Q: What does r2SCAN give for Gd16Bi15PO48 in No. 146?
A: The modulus of rigidity is 33 GPa and the Young's modulus E is 85 GPa.

Q: What does HSE06 give for SrCa3O4 in No. 166?
A: The theoretical energy band gap is 5.0 eV.

Q: What does r2SCAN give for a ScCu3(100) slab in No. 221?
A: The specific surface energy is 0.8 J/m2.

Task: estimate the PET-MAD corrected by r2SCAN result for ZrSi2 (zirconium disilicide) in No. 63 (temperature: 1600).
Answer: difference between the highest and lowest linear thermal expansion coefficients along the crystallographic axes over 300–1600 K, from molecular dynamics with a DFT-corrected machine-learning potential 5.4 ppm/°C

Task: estimate the r2SCAN result for MgTi2Ir3 in No. 164.
Answer: ΔHf -0.8 eV per atom

Q: What does r2SCAN+rVV10 give for Na2Cu(C3H2O3N3)4·6H2O in No. 2?
A: The theoretical energy band gap is 2.1 eV.

Q: What does HSE06 give for CaPd2Si2 in No. 139?
A: The theoretical energy band gap is 0.0 eV.

Q: What does r2SCAN give for a NbPd6Al(001) slab in No. 123?
A: The specific surface energy is 1.4 J/m2.

Task: estimate the r2SCAN+rVV10, against HSE06's band edges result for interstitial N in PbS (lead sulfide) in No. 63.
Answer: EC − ED 1.29 eV, acceptor level above the VBM 0.63 eV and depth of the defect's deepest level from the nearer band edge 0.63 eV

Task: estimate the r2SCAN result for Ca2PdIn8 in No. 123.
Answer: net magnetization 0.0 μB/atom

Q: What does r2SCAN+rVV10 give for Pb3GeI8 in No. 166?
A: The theoretical smallest valence-to-conduction band separation at the same k-point is 1.98 eV.

Q: What does HSE06+D3 give for Cu2GaAlS4 in I-4?
A: The theoretical energy band gap is 2.8 eV.

Q: What does r2SCAN, from the Fermi surface give for VNi15Al4 in No. 123?
A: The mean plasma energy ħω_p is 2.44 eV.

Task: estimate the r2SCAN result for Mg7Hf2Ni2 in No. 65.
Answer: mean atomic volume 20 Å^3/atom

Q: What does r2SCAN+D4 give for Bi4Te5S in No. 8?
A: The mean atomic volume is 34 Å^3/atom.

Q: What does HSEsol give for LaSb3Se6 in P21/m?
A: The ΔHf is -0.8 eV per atom.

Task: estimate the r2SCAN result for a CuAu II(114) slab.
Answer: specific surface energy 1.3 J/m2

Task: estimate the r2SCAN+rVV10 result for SrBeSbH in No. 129.
Answer: mean atomic volume 19 Å^3/atom

Task: estimate the HSE06 result for ZnScGaO4 in No. 160.
Answer: mean atomic volume 11 Å^3/atom

Q: What does r2SCAN give for a RuRh2(001) slab in No. 139?
A: The specific surface energy is 2.5 J/m2.

Q: What does r2SCAN with the RPA's correction give for a neutral Nb vacancy in Nb2V2C3 in No. 12?
A: The Nb vacancy formation energy with RPA correction is 5.32 eV.

Q: What does RPBE give for a TmCoC2(100) slab in No. 38 (remark: on (100), with the saddle 0.19 eV below the gas)?
A: The dissociative adsorption barrier of gas-phase NH3 (RPBE) is 0.00 eV.

Q: What does r2SCAN give for a Pt3Sn2Sb4(101) slab in No. 6?
A: The specific surface energy is 1.0 J/m2.

Task: estimate the optB86b-vdW result for HfTe3 (hafnium tritelluride) in No. 11.
Answer: volumetric mass density 8.11 g/cm³, decomposition energy ΔEd (compound minus competing phases) -7 meV/atom and DOS at the Fermi level 0.33 per eV per atom

Q: What does r2SCAN+rVV10 give for the (10-2) surface of La2IrGa in P21/m?
A: The vacuum work function is 2.9 eV.

Q: What does r2SCAN give for the (001) surface of rutile TaO2 in P42/mnm?
A: The vacuum work function is 3.3 eV.

Task: estimate the r2SCAN+rVV10 result for a neutral Sb vacancy in CuSbS in No. 62.
Answer: change in net magnetic moment per vacancy 0.00 μ_B

Q: What does r2SCAN give for β-Ba3Y(BO3)3?
A: The net magnetization is 0.0 μB/atom.

Task: estimate the r2SCAN result for HgGaAlS4 in No. 82.
Answer: ΔHf -0.8 eV per atom

Task: estimate the r2SCAN result for Cr5S8 in No. 12.
Answer: theoretical energy band gap 0.0 eV

Q: What does r2SCAN give for an ErRhP(210) slab in No. 62?
A: The vacuum work function is 3.9 eV.

Task: estimate the the study of adsorption in HSE06+D4 (starting from r2SCAN's structures) result for a Pt3Tl2(0001) slab in No. 194.
Answer: E_ads(H) from HSE06+D4 -1.02 eV, adsorption energy E_ads of CO calculated using HSE06 with the D4 dispersion correction -2.37 eV and HSE06-D4 adsorption energy of H relative to that of CO 1.35 eV